DFT results

crystal & case & theory & remark & Arrhenius activation energy of the reaction from the adsorbed state (250 °C) [eV] & log10 of the prefactor of the reaction from the adsorbed state in s⁻¹ (250 °C) & log10 of the rate constant of the reaction from the adsorbed state in s⁻¹ (250 °C) & log10 of the forward rate per site in s⁻¹, ignoring the reverse reaction (250 °C) \\
\hline
a-SiO₂ with an OH site density of 4.1 sites/nm² & reaction O-H* + Ru(PhEt)(Et-chd) → O-Ru(PhEt)(Et-chd·H)* (Ru(PhEt)(Et-chd) = (1-ethyl-1,4-cyclohexadiene)(ethylbenzene)ruthenium) at a full inhibitor layer of acetic acid (bound by AcOH + OH* → C2H3O2* + H2O; 3.4 per nm²), less one molecule per cell,, 1.45 nm² cell, gas at 10 Pa & transition-state theory on r2SCAN+rVV10 & not checked against measurements; a spectator ligand has slipped on or left its metal; an unconfirmed saddle; crowded by its periodic images; one patch of a glass that a learned potential made; the slab has a lower form; with estimated vibrations & 1.76 & 13.0 & -3.9 & -12.3 \\